Calculated properties

[HSE06 (partly with r2SCAN force constants) + T-matrix and Boltzmann transport] zincite (ZnO), substitutional molybdenum impurity at the zinc site (Mo(Zn)), q = +4, w/o free-carrier scattering, directional avg. (remark: the same calculation in r2SCAN missed its lab check on dopants that give free carriers; the defect's scattering is probably a little low; the change in the bonds probably reaches beyond the atoms calculated; rough, as an atom is too loosely held to be harmonic): lattice thermal conductivity at 300 K (1e17 defects/cm³) = 53.7 W/(m K), lattice thermal conductivity at 300 K (1e18 defects/cm³) = 50.8 W/(m K), lattice thermal conductivity at 300 K (1e19 defects/cm³) = 38.7 W/(m K), lattice thermal conductivity at 300 K (1e20 defects/cm³) = 18.7 W/(m K), lattice thermal conductivity at 300 K (1e21 defects/cm³) = 6.20 W/(m K)
[r2SCAN+rVV10] short-circuited W(110)/Pca2_1-Hf0.5Zr0.5O2(001)/W(110) heterostructure, 8 cation planes thick, ordered alloy, bcc W strained to fit the film, abrupt single-domain model, polarization counted from cubic fluorite, with 1 O added for each outermost cation at its top interface, at the top electrode (remark: this method missed its lab check; includes any change in the interface's bonding): change in the electron barrier on polarization switching (pointing away from the electrode minus toward it) = 0.71 eV, change in the electron barrier on polarization switching (pointing away from the electrode minus toward it, scaled to a thick film) = 0.73 eV, effective screening length = 0.059 Å
[DFT-HSE06] 4H-SiC in P63mc, Zr on C's site, on the 2a site with 4 Si neighbours at a mean 1.89 Å, with the pure elements as reservoirs (remark: a hybrid suits this metal reservoir poorly; not checked against measurements): formation energy with Fermi level in mid gap = 8.50 eV, most stable charge with Fermi level in mid gap = 2 e, formation energy with Fermi level at valence band top (charge +4) = 4.32 eV, formation energy with Fermi level at valence band top (charge +3) = 4.52 eV, formation energy with Fermi level at valence band top (charge +2) = 5.36 eV, formation energy with Fermi level at valence band top (charge +1) = 7.00 eV
[rev-vdW-DF2] Al(N(CH3)2)2I adsorbed on Al-terminated Al3Ta(110) (remark: this method missed its lab check): adsorption energy (negative if bound) = -3.22 eV, formation energy (against Al(s), CH4(g), NH3(g), HI(g) and H2(g)) = -0.92 eV
[B3LYP-D4/C-PCM] Sn(OH)3–OSn(OH)3 in an aqueous environment, dash indicates the target bond, before onset of attack: Sn-O distance (bond to the leaving group) = 1.967 Å
[r2SCAN+rVV10] a free-standing (101) film of 8 cation layers cut from polar orthorhombic (Pmn21) HfO2, indexed on a 3.4 × 5.1 × 3.8 Å cell, bare, faces named by its polarization as cut (remark: not checked against measurements; the film left that phase as it relaxed, and what it became depends on the search): mean bond length in cation layer 7 (counted from the polarization's positive face) = 2.118 Å, mean bond length in cation layer 8 (counted from the polarization's positive face) = 2.061 Å
[PBE0-D4//rev-vdW-DF2] transfer of W2Br8S2 from the crystal to the gas phase, crystalline molecular solid, P21/c symmetry, primitive-cell Z = 2 (remark: the same calculation in rev-vdW-DF2 missed its lab check on differences between like compounds): static sublimation energy (no vibrations) = 186.1 kJ/mol, sublimation enthalpy at 298 K = 181.1 kJ/mol, D4 dispersion part of the static sublimation energy = 202.9 kJ/mol
[HSE06 (relaxed in HSE06)] fluorine substituting for oxygen in amorphous indium gallium zinc oxide (In:Ga:Zn = 2:3:1), O site coordinated by one Ga (1.91 Å), two Zn (1.95, 1.98 Å) and one In (2.20 Å) in the pristine host (remark: a learned potential made the glass; not checked against measurements; one site in one model; a lower form of another sort isn't counted): reaction energy of filling the O vacancy (negative if favourable) (from ½F2, charge 0 when empty and +1 when filled, Fermi level at the conduction band minimum) = -3.31 eV, reaction energy of filling the O vacancy (negative if favourable) (from ½F2, charge +2 when empty and +1 when filled, Fermi level at the conduction band minimum) = -4.38 eV
[DFT-r2SCAN] In-Ga-Zn oxide (amorphous, 3:1:1 metal atomic ratio), 10 O atoms (those within 4 Å of the defect) at interstitial H (charge -1; as H on metal; nearest metals Zn at 1.6 Å, Zn at 1.7 Å, In at 2.6 Å, In at 2.7 Å and In at 3.5 Å) (remark: not checked against measurements; a learned potential made the glass; usually not the lowest form at this charge; includes a lasting rearrangement of the glass; without the cell's charged background, about 0.2 eV higher per unit of positive charge): mean initial-state O 1s binding-energy shift (relative to the same atoms without the defect) = -0.03 eV
[ωB97M-V/SMD//B3LYP-D4] the aqueous cleavage of the Si-O bond of Si(OSiH3)2(OH)-OSiH3 (a cluster model of SiO2) by water (helped by H2SO4), 3 further explicit waters, etchant at 1 mol/L, its parts already together, associative path (remark: this method missed its lab check): gas-phase electronic part of the Gibbs energy barrier at 25 °C = -30.1 kJ/mol, continuum solvation part of the Gibbs energy barrier at 25 °C = 39.6 kJ/mol, zero-point part of the Gibbs energy barrier at 25 °C = 2.2 kJ/mol, thermal enthalpy part of the Gibbs energy barrier at 25 °C = -3.4 kJ/mol, entropic (-TΔS) part of the Gibbs energy barrier at 25 °C = 65.3 kJ/mol
[HISS] Si4O5N2/Si(001), Si dangling bond (backed by three Si, a model of the Pb1 centre) near the interface, 1.0 Å into the Si from interface 2, total charge 0, reaction: Si• + NH3 → Si-NH2 + H (remark: one path at one site in one model; the bonds that change differ from those named; the released atom ends up bonded, not free; not checked against measurements): energy of the final state relative to the neutral dangling bond alone and NH3 in the gas = 0.64 eV
[HSE06 on r2SCAN geometries] a-Ga2O3, Ga atom (bonded to 4 O; to 5 O without the defect; 3.34 Å from the defect) at an O vacancy (charge 0; the missing O was bonded to 3 Ga; nearest metals Ga at 1.3 Å, Ga at 1.7 Å, Ga at 3.0 Å, Ga at 3.2 Å and Ga at 3.3 Å) (remark: such values missed their lab check; a learned potential made the glass; includes a lasting rearrangement of the glass): quadrupole coupling C_Q of ⁷¹Ga = -16.0 MHz
[HSE06-D3(BJ)//r2SCAN+rVV10] (111)-oriented bixbyite In2O3 with a clean surface, reaction In* + CH3COOH(g) → In(CH3COO)* + H* (on O) at a top In atom (originally bonded to 5 O), surface area of 1.78 nm² per cell (remark: not checked against measurements; a state may be metastable): reaction energy of the ligand's uptake = -2.17 eV
[rev-vdW-DF2//r2SCAN+rVV10] otherwise H-covered AlN(0001), reaction GaCH3(g) + NH2* → NH(GaH(CH3))* (insertion in a surface bond) at a surface Al atom, H on three top atoms in four, a neighbouring Al bears H, 1.00 nm² cell (remark: not checked against measurements; an electron probably moves on adsorption; the surface has already gained unpaired spins; the surface rearranged as it relaxed): adsorption energy before reaction (negative if bound) = -0.65 eV
[r2SCAN+rVV10] In3AlAs4 in P-43m, Ta on Al's site, an ordered alloy: Bader charge of the Ta atom (defect charge +2) = 1.59 e, Bader charge of the Ta atom (defect charge +1) = 1.47 e, Bader charge of the Ta atom (defect charge 0) = 1.30 e
[CCSD(T)//PBE0-D3(BJ)] gas-phase reaction Al(N(CH3)2)2Cp → AlH(N(CH3)2)Cp + CH3NCH2 (remark: not checked against measurements): reaction enthalpy at 298 K = 143.7 kJ/mol